Computed values

Na3Ba2NpO6 in C2/m was studied in DFT (r2SCAN), where its magnetic polarization J equals 0.11 T.
K2NpPuSe4 in P2/m was studied in r2SCAN+rVV10, where its magnetic polarization J equals 0.44 T.
MnRhAsO6 in P-31c was studied in r2SCAN+U, where its magnetic polarization J equals 0.38 T and its Fermi-level spin polarization equals 100 %.
Within r2SCAN+U+rVV10, TlBa2MnCl8 in P-1 is found to have a magnetic polarization J of 0.14 T.